Simulation summary

Within r2SCAN+rVV10, layered hexagonal (held flat) AlN with Ca on 16.7% of the cation sites and Hf on 16.7% of the cation sites (clamped to the wurtzite phase's (0001) plane at +2% biaxial strain, one quasi-random Al32Ca8Hf8N48 cell) (remark: not checked against measurements) is found to have a ΔE relative to the wurtzite film of 198.3 meV per formula unit.
layered hexagonal (held flat) AlN with Zn on 8.33% of the cation sites and Hf on 8.33% of the cation sites (clamped to the wurtzite phase's (0001) plane at +2% biaxial strain, one quasi-random Al40Zn4Hf4N48 cell) was studied in DFT (PBEsol) (remark: not checked against measurements), where its ΔE relative to the wurtzite film equals 197.1 meV per formula unit.
layered hexagonal phase of AlN with an yttrium cation fraction of 33.3%, constrained to stay flat (clamped to the wurtzite phase's (0001) plane at 0% biaxial strain, one quasi-random Al32Y16N48 cell) was studied in r2SCAN meta-GGA (remark: not checked against measurements), where its ΔE relative to the wurtzite film equals 334.9 meV per formula unit.
Within DFT (PBEsol), layered hexagonal phase of AlN containing calcium at 16.7% and silicon at 16.7% of the cation sites, constrained to stay flat (clamped to the wurtzite phase's (0001) plane at +3% biaxial strain, one quasi-random Al32Ca8Si8N48 cell) (remark: not checked against measurements) is found to have a ΔE relative to the wurtzite film of 264.1 meV per formula unit.
Within DFT-LDA, layered hexagonal (held flat) AlN with Hf on 6.25% of the cation sites and compensating vacancies on 2.08% of the cation sites (clamped to the wurtzite phase's (0001) plane at +2% biaxial strain, one quasi-random Al44Hf3N48 cell) (remark: not checked against measurements) is found to have a ΔE relative to the wurtzite film of 191.7 meV per formula unit.
Within r2SCAN+rVV10, layered hexagonal phase of GaN containing magnesium at 16.7% and zirconium at 16.7% of the cation sites, constrained to stay flat (clamped to the wurtzite phase's (0001) plane at 0% biaxial strain, one quasi-random Ga32Mg8Zr8N48 cell) (remark: not checked against measurements) is found to have a ΔE relative to the wurtzite film of 333.8 meV per formula unit.
layered hexagonal phase of AlN containing zinc at 16.7% and hafnium at 16.7% of the cation sites, constrained to stay flat (clamped to the wurtzite phase's (0001) plane at +1% biaxial strain, one quasi-random Al32Zn8Hf8N48 cell) was studied in DFT-LDA (remark: not checked against measurements), where its ΔE relative to the wurtzite film equals 227.0 meV per formula unit.
Within DFT (PBEsol), layered hexagonal phase of AlN containing zinc at 16.7% and titanium at 16.7% of the cation sites, constrained to stay flat (clamped to the wurtzite phase's (0001) plane at +3% biaxial strain, one quasi-random Al32Zn8Ti8N48 cell) (remark: not checked against measurements) is found to have a ΔE relative to the wurtzite film of 114.8 meV per formula unit.
layered hexagonal phase of AlN containing zinc at 16.7% and silicon at 16.7% of the cation sites, constrained to stay flat (clamped to the wurtzite phase's (0001) plane at -2% biaxial strain, one quasi-random Al32Zn8Si8N48 cell) was studied in HSE06 on r2SCAN+rVV10 geometries (remark: not checked against measurements), where its ΔE relative to the wurtzite film equals 632.2 meV per formula unit.
layered hexagonal phase of GaN containing calcium at 8.33% and silicon at 8.33% of the cation sites, constrained to stay flat (clamped to the wurtzite phase's (0001) plane at 0% biaxial strain, one quasi-random Ga40Ca4Si4N48 cell) was studied in DFT-LDA (remark: not checked against measurements), where its ΔE relative to the wurtzite film equals 536.4 meV per formula unit.
Within DFT (PBEsol), layered hexagonal (held flat) AlN with Zn on 8.33% of the cation sites and Zr on 8.33% of the cation sites (clamped to the wurtzite phase's (0001) plane at +2% biaxial strain, one quasi-random Al40Zn4Zr4N48 cell) (remark: not checked against measurements) is found to have a ΔE relative to the wurtzite film of 197.1 meV per formula unit.
Within DFT-LDA, layered hexagonal phase of ZnO with a calcium cation fraction of 8.33%, constrained to stay flat (clamped to the wurtzite phase's (0001) plane at +2% biaxial strain, one quasi-random Zn44Ca4O48 cell) (remark: not checked against measurements) is found to have a ΔE relative to the wurtzite film of 142.4 meV per formula unit.
layered hexagonal (held flat) AlN with Y on 8.33% of the cation sites (clamped to the wurtzite phase's (0001) plane at 0% biaxial strain, one quasi-random Al44Y4N48 cell) was studied in DFT (PBEsol) (remark: not checked against measurements), where its ΔE relative to the wurtzite film equals 366.5 meV per formula unit.
layered hexagonal (held flat) AlN with Mg on 8.33% of the cation sites and Si on 8.33% of the cation sites (clamped to the wurtzite phase's (0001) plane at +2% biaxial strain, one quasi-random Al40Mg4Si4N48 cell) was studied in DFT (PBEsol) (remark: not checked against measurements), where its ΔE relative to the wurtzite film equals 242.3 meV per formula unit.
Within r2SCAN meta-GGA, layered hexagonal phase of GaN containing magnesium at 8.33% and zirconium at 8.33% of the cation sites, constrained to stay flat (clamped to the wurtzite phase's (0001) plane at +2% biaxial strain, one quasi-random Ga40Mg4Zr4N48 cell) (remark: not checked against measurements) is found to have a ΔE relative to the wurtzite film of 342.2 meV per formula unit.
layered hexagonal phase of ZnO with a cadmium cation fraction of 25%, constrained to stay flat (clamped to the wurtzite phase's (0001) plane at +3% biaxial strain, one quasi-random Zn36Cd12O48 cell) was studied in r2SCAN meta-GGA (remark: not checked against measurements), where its ΔE relative to the wurtzite film equals 104.2 meV per formula unit.